At the r²SCAN level, inverse perovskite LiBaF₃ shows a formation energy from the elements of -3.80 eV/atom.
According to r²SCAN, Sc2W3O12 (Ia-3d) has a formation energy from the elements of -2.74 eV/atom. When Sc2W3O12 (Pbcn) is measured, the formation enthalpy is -4657 kJ/mol.
According to r2SCANh, Ti₁₅WO₃₂ (Fmmm, no. 69) has a formation energy from the elements of -3.26 eV/atom.
At the r²SCAN level, NaGaSe2 (I-42d) shows a formation energy from the elements of -1.02 eV/atom.
According to r²SCAN, SiC (R-3m, no. 166) has a formation energy from the elements of 0.08 eV/atom. Measurements on SiC (phase not stated) find a formation enthalpy of -15 kcal/mol (298 K).
At the r²SCAN level, Ba2CoNbO6 (I4/mmm) shows a formation energy from the elements of -2.71 eV/atom.
According to r²SCAN, Sr2La2CuO2N2 (I4/mmm) has a formation energy from the elements of -1.93 eV/atom.
According to r²SCAN, Mg₂Au₃TaO₆ (C2/m, no. 12) has a formation energy from the elements of -1.94 eV/atom.
According to r²SCAN, Mn₃Al₄Cr₂O₁₂ (I4₁/amd, no. 141) has a formation energy from the elements of -2.74 eV/atom.
At the r2SCAN+U level, TlNi₁₅CrSi₇O₃₂ (R3m, no. 160) shows a formation energy from the elements of -1.96 eV/atom.
According to r2SCAN+rVV10, La₃MgAlS₇ (P6₃, no. 173) has a formation energy from the elements of -2.17 eV/atom.
At the r2SCAN+rVV10 level, GaNb₄S₉ (P3m1, no. 156) shows a formation energy from the elements of -0.99 eV/atom.
At the r²SCAN level, Na14Li (P42/mnm) shows a formation energy from the elements of 0.02 eV/atom.
According to HSE06+D3, ordered GaTe₀.₅Se₀.₅ (Pmma, no. 51) has a formation energy from the elements of -0.52 eV/atom.
At the HSE06 level, CsNb3O8 (Pmmn) shows a formation energy from the elements of -2.71 eV/atom.
According to r²SCAN, Ca₇MnHf₆N₁₄ (R-3, no. 148) has a formation energy from the elements of -1.66 eV/atom.